formula & space group & system & functional & remark & result \\
\hline
rubidium lithium telluride (RbLiTe) & P-6m2, hexagonal & - & DFT-PBEsol & - & lowest optical phonon at the zone centre (negative if imaginary) 70.66 cm⁻¹; mean lattice thermal conductivity at 300 K 1.669 W/(m K); lattice thermal conductivity across the c axis at 300 K 1.935 W/(m K); lattice thermal conductivity along the c axis at 300 K 1.139 W/(m K); mean lattice thermal conductivity at 300 K with a single isotope of each element 1.752 W/(m K); mean electronic relative permittivity 4.344 \\
ordered ZnSe0.75Te0.25 & Pmm2, orthorhombic & - & DFT (LDA) & - & lowest optical phonon at the zone centre (negative if imaginary) 54.58 cm⁻¹ \\
quaternary Heusler MnCoNiSn & - & -0.5% isotropic strain within the (001) plane & DFT-PBEsol & - & lowest optical phonon at the zone centre (negative if imaginary) 177.4 cm⁻¹ \\
C3GeSi6 & R3m, rhombohedral & - & GFN1-xTB (tight binding) & - & lowest optical phonon at the zone centre (negative if imaginary) 74.84 cm⁻¹ \\
CsNaPH & P3m1 & at 1 GPa & DFT-r2SCAN & - & lowest optical phonon at the zone centre (negative if imaginary) 93.22 cm⁻¹; mean electronic relative permittivity 4.253; long-wavelength refractive index (mean over directions) 2.062 \\
ordered GeSe0.5Te0.5 & I-42d, tetragonal & - & PET-OMat-S (machine-learned potential) & - & lowest optical phonon at the zone centre (negative if imaginary) -73.46 cm⁻¹ \\
W2Nb intermetallic & Cmcm, orthorhombic & +2.4% biaxial strain in (100), no Poisson relaxation & DFT-r2SCAN & - & lowest optical phonon at the zone centre (negative if imaginary) 116.5 cm⁻¹ \\
ordered W0.375Mo0.625 & P-4m2, tetragonal & - & DFT-PBEsol & - & lowest optical phonon at the zone centre (negative if imaginary) 130.2 cm⁻¹; resistivity from phonons at 300 K (in the basal plane) 6.479 μΩ cm; resistivity from phonons at 300 K (along c) 6.538 μΩ cm; electron-phonon coupling constant λ 0.350; electrons' mean free path at 300 K 12.70 nm \\
indium aluminum phosphide (InAl6P7) & R3m, rhombohedral & - & DFT-r2SCAN & - & lowest optical phonon at the zone centre (negative if imaginary) 46.45 cm⁻¹; mean electronic relative permittivity 7.587; long-wavelength refractive index (mean over directions) 2.755 \\
barium cadmium fluoride (BaCdF4) & Cmcm, orthorhombic & - & DFT-r2SCAN & - & lowest optical phonon at the zone centre (negative if imaginary) -106.0 cm⁻¹; mean electronic relative permittivity 2.306; long-wavelength refractive index (mean over directions) 1.519 \\
AlAsGeSe & P3m1, trigonal & lattice fixed to that of AlAsSiSe & rVV10 & - & lowest optical phonon at the zone centre (negative if imaginary) 58.87 cm⁻¹ \\
rocksalt InTe & - & +1.2% isotropic strain within the (111) plane & DFT-HSE06 & doubtful: the k-mesh, or the interpolation on it, may be too coarse & lowest optical phonon at the zone centre (negative if imaginary) 74.93 cm⁻¹ \\